When B2 VMn is calculated with WC (remark: doubtful), the density of states within about 0.2 eV of the Fermi level is 0.334 states/eV per atom.
When Ta4Si3Ge in Pmmm, No. 47 is calculated with r2SCAN, the density of states within about 0.2 eV of the Fermi level is 0.408 states/eV per atom.
When HfSi3C2Ge2 in P3m1, No. 156 is calculated with PBE, the density of states within about 0.2 eV of the Fermi level is 0.336 states/eV per atom.
When silver bismuthate in R-3, No. 148 (ε_biax = -1.6% in the (0001) plane) is calculated with RPBE (remark: doubtful), the density of states within about 0.2 eV of the Fermi level is 0.203 states/eV per atom.
We ran WC on K2AuAlI6 in P4/mmm, No. 123 (at p = 4 GPa) and found that its density of states within about 0.2 eV of the Fermi level is 0.091 states/eV per atom.
When Co2AlSb in Pmn21, No. 31 is calculated with LDA, the density of states within about 0.2 eV of the Fermi level is 0.759 states/eV per atom.
We ran rev-vdW-DF2 on NbWS4 in P-6m2, No. 187 (ε_biax = +0.8% in the (0001) plane) and found that its density of states within about 0.2 eV of the Fermi level is 0.445 states/eV per atom, its energy relative to the unstrained cell is 1.827 meV/atom and its mean in-plane stress, positive in tension is 2.064 GPa.
We ran r²SCAN+rVV10 on SnSi2CGe2 in P3m1, No. 156 and found that its density of states within about 0.2 eV of the Fermi level is 0.243 states/eV per atom.
When PtFe3 in P4/mmm, No. 123 (constrained to the MnFe3 lattice) is calculated with r2SCAN, the density of states within about 0.2 eV of the Fermi level is 0.555 states/eV per atom, the mean Fermi velocity is 3.882 10⁵ m/s, the spin polarisation near the Fermi level is -58.46 % and the largest spin moment on one atom is 2.878 μB. When unstrained PtFe3 (ordered fcc, Pm-3m) is measured, the ordered moment is 2.7 μB (for Fe).
We ran r2SCAN on W2GeSi3 in Cm, No. 8 (+2% [001] uniaxial strain) and found that its density of states within about 0.2 eV of the Fermi level is 0.094 states/eV per atom, its energy relative to the unstrained cell is 6.331 meV/atom and its uniaxial stress, positive in tension is 7.279 GPa.
When PbSnCdS3 in I4mm, No. 107 is calculated with PBE, the density of states within about 0.2 eV of the Fermi level is 0.042 states/eV per atom.
We ran LDA (VWN) on hcp copper (ε_biax = -0.8% in the (0001) plane) and found that its density of states within about 0.2 eV of the Fermi level is 0.322 states/eV per atom and its mean Fermi velocity is 10.07 10⁵ m/s.
We ran PBEsol on rhodium silicide in P21/c, No. 14 (remark: doubtful: the average over energy may be far from the value at the Fermi level itself, and can even change the other way) and found that its density of states within about 0.2 eV of the Fermi level is 0.092 states/eV per atom.
We ran LDA on VWN2 in R-3m, No. 166 (at p = 5 GPa) (remark: doubtful) and found that its density of states within about 0.2 eV of the Fermi level is 0.774 states/eV per atom and its mean Fermi velocity is 3.678 10⁵ m/s.
We ran PBE on Sr2TiNbO6 in P4/mmm, No. 123 (+1.5% [100] uniaxial strain) and found that its density of states within about 0.2 eV of the Fermi level is 0.208 states/eV per atom, its energy relative to the unstrained cell is 2.348 meV/atom and its uniaxial stress, positive in tension is 4.067 GPa.
When NbMoSSe3 in P3m1, No. 156 is calculated with LDA, the density of states within about 0.2 eV of the Fermi level is 0.471 states/eV per atom.
We ran LDA on hafnium ditelluride in P-3m1, No. 164 and found that its density of states within about 0.2 eV of the Fermi level is 0.314 states/eV per atom and its mean Fermi velocity is 5.561 10⁵ m/s.
We ran r2SCAN on InCuO in Cmme, No. 67 (at p = 6 GPa) (remark: doubtful) and found that its density of states within about 0.2 eV of the Fermi level is 0.141 states/eV per atom.
When MnCoNiGe in F-43m, No. 216 is calculated with revTPSS, the density of states within about 0.2 eV of the Fermi level is 0.837 states/eV per atom, the mean Fermi velocity is 3.048 10⁵ m/s, the spin polarisation near the Fermi level is -47.20 % and the largest spin moment on one atom is 3.304 μB.
When GePb2C3 in P3m1 is calculated with rev-vdW-DF2, the density of states within about 0.2 eV of the Fermi level is 0.223 states/eV per atom.
When CoFe2Ni in P3m1 (on the lattice of CoPd2Ni) is calculated with PBEsol, the density of states within about 0.2 eV of the Fermi level is 1.241 states/eV per atom, the mean Fermi velocity is 2.108 10⁵ m/s, the spin polarisation near the Fermi level is -72.85 % and the largest spin moment on one atom is 2.693 μB.
We ran LDA on GeSiCSn in P3m1, No. 156 and found that its density of states within about 0.2 eV of the Fermi level is 0.044 states/eV per atom.
When LaLu2TiO6 in P3m1 is calculated with PBE, the density of states within about 0.2 eV of the Fermi level is 0.200 states/eV per atom, the spin polarisation near the Fermi level is 99.77 % and the largest spin moment on one atom is 0.869 μB.
When PbSnO2Te in I4mm, No. 107 (constrained to the PbSnO2Se lattice) is calculated with LDA, the density of states within about 0.2 eV of the Fermi level is 0.345 states/eV per atom.